Ga2Ni3IrCo2 (P-4m2, #115) | DFT (LDA) (remark: without LO-TO splitting) | highest phonon wavenumber at q = 0 (without LO–TO splitting): 280 1/cm
TlSc3O (Pm-3m, #221) | DFT-PBEsol (remark: without LO-TO splitting) | highest phonon wavenumber at q = 0 (without LO–TO splitting): 468 1/cm
CdMgLi2As2 (P-4m2, #115) | DFT-PBEsol (remark: without LO-TO splitting) | highest phonon wavenumber at q = 0 (without LO–TO splitting): 373 1/cm
BiTeF (P63mc, #186) | DFT (LDA) (remark: without LO-TO splitting) | highest phonon wavenumber at q = 0 (without LO–TO splitting): 212 1/cm
AuRb5O2Se (P4/mmm, #123) | DFT-PBEsol (remark: without LO-TO splitting) | highest phonon wavenumber at q = 0 (without LO–TO splitting): 597 1/cm
Al7P2AsSb4 (R3m) | PET-OMAD-S (machine-learned potential) (remark: without LO-TO splitting) | highest phonon wavenumber at q = 0 (without LO–TO splitting): 415 1/cm
Al2In3Sb2As3 (Imm2, #44) | PET-MAD-S 1.6+D3(BJ) (machine-learned potential) (remark: without LO-TO splitting) | highest phonon wavenumber at q = 0 (without LO–TO splitting): 350 1/cm
AlB2-type HfB2, +3% uniaxial strain along [0001] | AM05 (remark: without LO-TO splitting) | highest phonon wavenumber at q = 0 (without LO–TO splitting): 860 1/cm
CdSnO3 (R-3c) | DFT-PBEsol (remark: without LO-TO splitting) | highest phonon wavenumber at q = 0 (without LO–TO splitting): 694 1/cm
RuTiSb2O8 (Amm2, #38) | SevenNet-0 (machine-learned potential) (remark: without LO-TO splitting) | highest phonon wavenumber at q = 0 (without LO–TO splitting): 813 1/cm
InFe6Ta (P4/mmm, #123) | PET-OMat-S (machine-learned potential) (remark: without LO-TO splitting) | highest phonon wavenumber at q = 0 (without LO–TO splitting): 278 1/cm
TaSi3C4 (Amm2) | SevenNet-0 (machine-learned potential) (remark: without LO-TO splitting) | highest phonon wavenumber at q = 0 (without LO–TO splitting): 754 1/cm